Calculated properties

Within transition-state theory on r2SCAN+rVV10, the reaction benzotriazole → C6H4N3* + H* (by N-H scission, with the H going to the surface's N) on bare TiN(100) (1.16 nm² cell, gas at 10 Pa) (remark: this method missed its lab check on sticking probabilities; the product can fall back, so it assumes a further step that takes 1 s; with estimated vibrations) is found to have a log10 of the net rate per site in s⁻¹, ignoring competing reactions (150 °C) of 0.3, a log10 of the net rate per site in s⁻¹, ignoring competing reactions (250 °C) of 0.2, a log10 of the net rate per site in s⁻¹, ignoring competing reactions (350 °C) of -0.8 and a log10 of the net rate per site in s⁻¹, ignoring competing reactions (450 °C) of -2.6.